First-principles data

monoclinic CaO$_{4}$Rb$_{2}$Th in P2/m, (010) biaxial strain, ε = +3.6% by PBEsol (remark: without LO-TO splitting) -> highest-frequency Γ mode without LO–TO splitting 502 cm-1
Pb6CdSTe6 in R3m, +1.5% biaxial strain in the (0001) plane, other dimensions held by PBEsol -> computed minimum direct band gap 0.551 eV
cubic FeMn$_{2}$Sn in F$\bar{4}$3m by TM -> atomic volume 13.9 Å³/atom
tetragonal AlGaO$_{4}$Pb in P4/nbm by r²SCAN -> reciprocal of the direction-averaged inverse hole effective mass 0.885 mₑ
hexagonal AlMgNi$_{2}$ in P6$_{3}$/mmc by PBEsol -> resistivity ρ at 300 K 9.6 uOhm cm
rhombohedral NY$_{2}$ in R$\bar{3}$m by HSE06 -> atomic volume 20.8 Å³/atom
rhombohedral S$_{2}$Se$_{2}$Sn$_{7}$Te$_{3}$ in R$\bar{3}$m, with the lattice vectors of Pb$_{7}$S$_{2}$Se$_{2}$Te$_{3}$ by HSE06 -> computed electronic band gap 0.17 eV
trigonal Al$_{3}$GaIn$_{2}$P$_{6}$ in P31m by r²SCAN -> formation enthalpy -0.57 eV per atom
ZrVAs in Fmmm by r²SCAN -> D$_{calc}$ 7.223 g/cm^3, mean distance to the closest neighbouring atom 2.642 Å, average distance from V to its 8 nearest neighbors 2.626 Å
monoclinic CsPb$_{2}$RbSTe$_{2}$ in Cm by TPSS -> formation enthalpy -0.71 eV per atom
orthorhombic Rh$_{3}$Zn$_{5}$ in Cmmm by PBEsol -> atomic volume 13.3 Å³/atom
cubic CrIr$_{3}$ in Pm$\bar{3}$m, (110) biaxial strain, ε = +1.5% by HSE06 (remark: doubtful) -> net spin moment 0.34 μ_B/atom
MoIrSi in Imma by PBEsol+DMFT -> max. long-lived d moment (PM state) 0.098 μB, largest instantaneous d-shell magnetic moment 1.742 μB, quasi-particle mass in units of the bare band mass 1.080
orthorhombic Sb$_{2}$Sc$_{3}$Se in Immm, -3.6% uniaxial deformation along [100], cell otherwise fixed by r²SCAN+SOC -> electronic density of states near the Fermi level (within about 0.2 eV) 0.348 states/eV per atom, energy relative to the unstrained structure 13.30 meV atom⁻¹, uniaxial stress σ (positive in tension) -5.184 GPa
trigonal PtSSe$_{3}$Ti in P3m1, with the lattice vectors of ZrPtSSe$_{3}$ by LDA -> computed electronic band gap 0.00 eV
monoclinic AlAs$_{2}$Ga$_{4}$InSb$_{4}$ in C2 by PBEsol -> computed electronic band gap 0.00 eV
hexagonal AsFe$_{3}$Ni$_{3}$Sb$_{2}$ in P$\bar{6}$ by HSE06 (remark: not the ground state) -> computed electronic band gap 0.00 eV
tetragonal AlBa$_{2}$O$_{6}$Ta in P4/mmm by SevenNet-0 (machine-learned potential) -> bulk modulus K 149 GPa
cubic Ca$_{2}$Ge, (001) biaxial strain, ε = -1.5% by LC-ωPBE -> computed minimum direct band gap 4.975 eV
B2 MnPd in Pm$\bar{3}$m, sheared by +5.4% between the [110] and [001] axes by PBEsol (remark: not the ground state) -> lowest optical-branch frequency at the BZ center (negative for an imaginary mode) 187.3 cm-1
rhombohedral CaO$_{6}$Sc$_{2}$Ti in R3 by PBEsol -> static ε$_{r}$ 22.3
rhombohedral Al$_{5}$N$_{4}$Sb in R3m by HSE06 -> computed electronic band gap 0.00 eV
orthorhombic Ag$_{3}$Au$_{3}$HfZn$_{3}$Zr$_{2}$ in Imm2 by r²SCAN -> electronic density of states near the Fermi level (within about 0.4 eV) 0.379 states/eV per atom, highest phonon frequency at q = 0 for the cell used in the calculation 192.0 cm-1, HfAuAgZn–ZrAuAgZn mixing energy (F$\bar{4}$3m endmembers as reference) -0.403 meV atom⁻¹
In7As5Sb2 in I-4m2 by GFN1-xTB (tight binding) -> atomic volume 30.0 Å³/atom
Mg2ZrTi in P4mm by r²SCAN -> basal-plane ρλ 14.93 10⁻¹⁶ Ω m², (ρλ)_c 41.25 10⁻¹⁶ Ω m²
tetragonal AuLa$_{2}$LiO$_{2}$Te$_{2}$ in P$\bar{4}$m2, (001) biaxial strain, ε = -0.75% by r²SCAN+D3(BJ) -> static ε$_{r}$ 18.7
tetragonal GeTe$_{4}$Zn$_{2}$ in I$\bar{4}$2m by MACE-MPA-0 (machine-learned potential) -> formation enthalpy -0.28 eV per atom
MgZn2Se3 in Cmc21, on the lattice of MgZn2S3 by DSH -> computed electronic band gap 4.28 eV
cubic CuNi in Pm$\bar{3}$m by LDA (remark: without LO-TO splitting) -> highest-frequency Γ mode without LO–TO splitting 284 cm-1
hexagonal K3Bi in P63/mmc by PBEsol -> bulk modulus K 12 GPa
SrIrNiB2 in I-4m2 by r²SCAN -> computed electronic band gap 0.00 eV
rhombohedral Nb in R$\bar{3}$m by r²SCAN -> basal-plane ρλ 4.032 10⁻¹⁶ Ω m², (ρλ)_c 3.786 10⁻¹⁶ Ω m²